DFT results

According to hybrid DFT (HSE06), a (100) slab of Ag4Zn3 (I4/mmm, tetragonal) (slab thickness = 4.6 Å) has an electron work function of 4.01 eV. At the DFT (r2SCAN) level, the (100) surface of Ta2NbGe2 (P4/mbm) (6.8 Å film) shows an electron work function of 4.48 eV. At the DFT (r2SCAN) level, a (110) slab of Y2IrIn (P4/mmm, tetragonal) (slab thickness = 7.3 Å) shows an electron work function of 3.58 eV. At the HSEsol level, a (010) slab of Mg2PtPd3 (Cmmm, orthorhombic) (slab thickness = 18.2 Å) shows an electron work function of 4.47 eV. At the DFT-PBEsol level, a (11-20) slab of ScCuIn (P6_3/mmc, hexagonal) (slab thickness = 6.7 Å) shows an electron work function of 4.30 eV. According to DFT (r2SCAN), a (010) slab of ZrTi4Mn (C2/m, monoclinic) (slab thickness = 8.9 Å) has an electron work function of 4.07 eV. At the hybrid DFT (HSE06) level, a (11-20) slab of NiAgCu2Al6 (P3m1, trigonal) (slab thickness = 8.3 Å) shows an electron work function of 4.66 eV. At the r2SCAN+D3(BJ) level, a sheet of ordered Hf0.6Ti0.4Se1.6Te0.4 (Cm, monoclinic) (2L) (remark: doubtful) shows an electron work function of 5.24 eV.